Calculated properties

We ran DFT (r2SCAN) on MgS [F-43m] (partner: Ag(001)) and found that its work of adhesion to Ag(001) by r2SCAN is 0.46 J/m², its wetting ratio with Ag(001) by r2SCAN is 0.23 and its energy of the interface with Ag(001) by r2SCAN is 1.21 J/m².

We ran DFT (r2SCAN) on 4H-zinc sulphide [P6$_{3}$mc] (partner: Ag(001), face: (1 0 0)) and found that its work of adhesion to Ag(001) by r2SCAN is 0.54 J/m², its wetting ratio with Ag(001) by r2SCAN is 0.27 and its energy of the interface with Ag(001) by r2SCAN is 1.10 J/m².